Simulation summary

3C-SiC in F-43m, Al on Si's site, charge -1, no free-carrier scattering, 1e20 defects/cm³, 300 K, relaxation-time approximation by HSE06 (partly with r²SCAN force constants) + T-matrix and Boltzmann transport (remark: the same calculation in r2SCAN missed its lab check on dopants that give free carriers; the defect's scattering is probably a little low) → frequency up to which the spectral thermal conductivity integrates to 50% of κ_lat 4.9 THz, phonon mean free path at 50% cumulative thermal conductivity 740 nm